Simulation summary

Task: estimate the BEEF-vdW result for orthorhombic FeGe₂Mn (Cmmm, No. 65).
Answer: density of states within about 0.4 eV of the Fermi level 0.799 states/eV per atom, spin polarisation near the Fermi level -34.65 % and largest spin moment on one atom 0.808 μB

Task: estimate the vdW-DF result for trigonal NbSSe₅Ti₂ (P3m1, No. 156) (biaxial ε_∥ = +1%, (0001) plane).
Answer: density of states within about 0.2 eV of the Fermi level 0.431 states/eV per atom

Task: estimate the B3PW91 result for triclinic Cl₆PtS₂ (P1̄, No. 2) (under 4 GPa pressure).
Answer: calculated band gap 3.31 eV

Task: estimate the vdW-DF-cx result for orthorhombic FeN₂Sr (Cmce, No. 64).
Answer: density of states within about 0.4 eV of the Fermi level 0.626 states/eV per atom

Q: What does rVV10 give for monoclinic C₈H₃₂B₆CrO₂ (P2₁/c, No. 14) (under 4.5 GPa pressure) (remark: not the ground state; doubtful: a reported test of magnetic order or of stability may not show what is said of it)?
A: The largest spin moment on one atom is 1.520 μB.

Task: estimate the r2SCAN result for tetragonal ClIn₂O₄Sm (P4/mmm, No. 123).
Answer: volume 16.2 Å³ per atom

Q: What does HSE06 give for monoclinic Be₂NaP₃Zn₂ (C2/m, No. 12) (R3̄m ordered phase, 67% dissimilar pairs)?
A: The lattice constant a is 6.781 Å, the lattice constant b is 3.914 Å, the lattice constant c is 10.37 Å, the density is 3.272 g/cm³ and the mean distance to the nearest neighbour is 2.325 Å.

Q: What does PBEsol give for monoclinic AgO₅PZr (C2/c, No. 15)?
A: The volume is 13.4 Å³ per atom.